| compound | space group | case | lab value | method | remark | result |
|---|---|---|---|---|---|---|
| monoclinic ZrMo$_2$O$_8$ | C2/m | tungsten substitutional on molybdenum (W$_{\mathrm{Mo}}$), site fraction 1/8 | - | rVV10 | doubtful: the cells may differ in a second way, such as a distortion that only some of them made, so their differences needn't come from the stated change | energy of substitution -0.61 eV |
| trigonal TiPt$_2$S$_2$Se$_4$ | P$\bar{3}$m1 | phosphorus substitutional on selenium (P$_{\mathrm{Se}}$) (site 1 of 2), site fraction 1/16 | - | r²SCAN+D3(BJ) | - | energy of substitution 0.81 eV |
| monoclinic Ba$_2$Y$_2$O$_5$ | C2/m | - | - | r2SCAN meta-GGA | - | atomic volume 17.4 Å3/atom |
| Ca2RhPdSn4 | Amm2 | Cu substituting for Rh, 1 in 4 | - | r2SCAN meta-GGA | - | density of electronic states g(E) within roughly 0.4 eV on either side of the Fermi level 0.347 states/eV per atom |
| tetragonal MgZrN$_2$(101) surface | I4$_1$/amd | slab thickness = 8.0 Å | - | TM | - | E$_{vac}$ − E$_{CBM}$ 2.62 eV |
| CdZn$_2$Se$_3$ | - | neutral cadmium monovacancy (V$_{\mathrm{Cd}}$) in a sheet, supercell of 36 atoms | - | DFT-LDA | - | vacuum work function 6.10 eV |
| cubic Mg$_3$N$_2$ | Ia$\bar{3}$ | fluorine substitutional on nitrogen (F$_{\mathrm{N}}$) (site 1 of 2), site fraction 1/16 | - | HSE06 hybrid DFT | doubtful: it includes the strain energy of another functional's geometry | energy of substitution -1.23 eV |
| Y6Al2C | Fm-3m | (111) surface, 5.5 Å film | - | r2SCAN meta-GGA | - | surface energy σ 1.08 J/m2 |
| tetragonal GeScGaTe$_4$ | I$\bar{4}$ | - | - | PET-MAD-S 1.6 (machine-learned potential) | doubtful: the cell and its end members may not have kept one structure | mixing energy relative to GeSc$_2$Te$_4$ and GeGa$_2$Te$_4$ in the I$\bar{4}$ structure 17.31 meV atom⁻¹ |
| rhombohedral CdSe | R3m | neutral interstitial lithium atom (Li$_{\mathrm{i}}$), supercell of 24 atoms | undoped CdSe (hexagonal, P63mc): band gap 1.7 eV | HSE06 hybrid DFT | - | calculated maximum bandgap in the neighbourhood of the Fermi energy 1.392 eV; calculated energy separation between the highest filled and lowest empty states 0.000 eV |
| rhombohedral ZnSiO$_3$(11$\bar{2}$0) surface | R3m | slab thickness = 11.0 Å | - | HSE06 hybrid DFT | - | calculated lowest direct bandgap 4.748 eV |
| rhombohedral ordered In$_{0.25}$Al$_{0.75}$P$_{0.5}$As$_{0.5}$(11$\bar{2}$0) surface | R3m | slab thickness = 4.0 Å | - | HSE06 hybrid DFT | - | calculated lowest direct bandgap 2.872 eV |